Computed values

HfTaS₂Se₂ in Pm, no. 6
functional: optB88-vdW
calculated band gap: 0.00 eV

ordered In₀.₅Ga₀.₅Se in Pm, no. 6, atomically thin sheet, 1 layer thick
functional: LDA
ionization potential: 6.03 eV

Au-Ag compound Au₂Ag, (0001) slab, roughly 14 Å in thickness, corresponding to a {111} face of the cubic parent
functional: GGA-PBEsol
density of states within about 0.2 eV of the Fermi level: 0.278 states/eV per atom

Ti₂NbCN₂ in Immm, no. 71, (001)-oriented surface, 4.6 Å thin film
functional: GGA-PBE
surface energy: 2.50 J/m2

ordered W₀.₅Mo₀.₅Si₂ in Cmmm, no. 65
functional: GGA-PBE
lattice constant a: 4.561 Å
lattice constant b: 7.878 Å
lattice constant c: 4.563 Å
density: 7.943 g/cm³
mean distance to the nearest neighbour: 2.611 Å
shortest distance between two atoms: 2.601 Å

In in Im-3m
functional: r²SCAN
density of states within about 0.2 eV of the Fermi level: 0.456 states/eV per atom
mean Fermi velocity: 15.35 10⁵ m/s

TiSiC₂ in P6₃mc, no. 186, neutral interstitial C, vs. pure elements, 32 atoms/cell
functional: MACE-MPA-0 (machine-learned potential)
formation energy: 1.21 eV

orthorhombic copper germanium selenide, (010)-oriented surface, 11.9 Å thin film
functional: GGA-PBE
work function: 4.78 eV